Computed values

Task: estimate the DFT (PBEsol) result for the neutral V_O defect (site 3 of 5) in K2SbNbO6 [#6] (pure-element reservoirs, 30-atom supercell).
Answer: ΔE_f 4.48 eV

Task: estimate the MACE-MPA-0 (machine-learned potential) result for LiTaO3 [#127].
Answer: E_f -2.79 eV/atom
Measurements on LiTaO3 (hexagonal, R3c) find a formation enthalpy of -1419.2 kJ/mol (298 K).

Task: estimate the DFT (PBEsol) result for CdZnAsI [#160].
Answer: K_0 29 GPa

Task: estimate the DFT (r2SCAN) result for the (100) In3Ga2P5 surface [#119] (6.1 Å thick layer).
Answer: CBM depth below vacuum 4.66 eV

Q: What does PBE+D3(BJ) give for a 2D sheet of NbSe2 [#194] (layer count 3)?
A: The near-Fermi-level density of states (DOS, window half-width ≈ 0.2 eV) is 0.863 states/eV per atom.

Q: What does PET-MAD-S 1.6 (machine-learned potential) give for the (11-20) AlB2N3 surface [#156] (6.9 Å thick layer)?
A: The E_surf is 1.35 J/m^2.

Q: What does PBE+D3(BJ) give for a 2D sheet of W2S3Se [#6] (layer number N = 1)?
A: The cleaving energy is 0.56 J/m^2.

Q: What does WC give for a neutral Bi vacancy in half-Heusler LiMgBi [F-43m] (24-atom cell) (remark: doubtful)?
A: The total spin magnetic moment of the cell is 0.060 Bohr magnetons and the maximum site-projected spin moment is 0.008 Bohr magnetons.

Task: estimate the hybrid DFT (HSE06) result for a sheet of PtS2 [P-3m1] (2 layers).
Answer: CBM depth below vacuum 4.61 eV

Task: estimate the PBE+D3(BJ) result for VSnSe4 [#10].
Answer: E_f -0.45 eV/atom

Q: What does DFT-LDA give for the (11-20) GaBAsSb surface [#160] (5.7 Å thick layer)?
A: The mean distance to the closest neighbouring atom is 2.178 Å, the film thickness (nucleus to nucleus) is 4.439 Å and the minimum distance between any two atoms is 1.999 Å.

Q: What does DFT (PBE) give for the neutral V_Y defect (site 3 of 3) in Y3Sc2GaN6 [#156] (pure-element reservoirs, 36-atom supercell) (remark: doubtful: it includes the strain energy of another functional's geometry)?
A: The ΔE_f is 8.16 eV.

Q: What does DFT (PBE) give for Ge3Sn2SiN8 [#6] (remark: doubtful)?
A: The hole effective mass (harmonic mean over directions) is 3.836 mₑ.

Q: What does MACE-MPA-0+D3(BJ) (machine-learned potential) give for the neutral V_O defect (site 1 of 6) in Hf3ZrO8 [#38] (pure-element reservoirs, 24-atom supercell)?
A: The ΔE_f is 6.05 eV.

Q: What does PET-OMat-S (machine-learned potential) give for La2Zn6Pb3Si [#187] (remark: doubtful: the cell and its end members may not have kept one structure)?
A: The ΔE_mix vs. P6/mmm LaZn3Si2 and P6/mmm LaZn3Pb2 is 31.61 meV/atom.

Task: estimate the PBE+D3(BJ) result for the Sb_S defect (site 4 of 5) in Ba4Se3S5 [#1] (sublattice concentration 1/15).
Answer: calculated energy gap between occupied and unoccupied states 0.000 eV